Computed values

At the r2SCAN+rVV10 level, a bcc W(100)/wurtz-stannite Cu2CdSiS4(110) stack shows a closest atomic contact across the interface of 2.38 Å and an interfacial dipole shift of -0.00131 eV.
At the r2SCAN+rVV10 level, a fcc Pd(100)/SnSe(010) [Cmcm] stack shows a closest atomic contact across the interface of 2.50 Å and an interfacial dipole shift of 1.26 eV.